Simulation summary

formula  symmetry  theory  result
K2Fe2VO5(PO4)  C2/m  r2SCAN+U  maximum local magnetic moment 3.98 Bohr magnetons; magnetisation μ_0M 0.00 T; energy of the lowest non-ferromagnetic order relative to the ferromagnetic state -125 meV per magnetic atom
CrAg  No. 123  r2SCAN meta-GGA  maximum local magnetic moment 3.71 Bohr magnetons; magnetisation μ_0M 0.00 T; absolute value of the spin polarization at E_F 0.00 %; energy of the lowest non-ferromagnetic order relative to the ferromagnetic state -451 meV per magnetic atom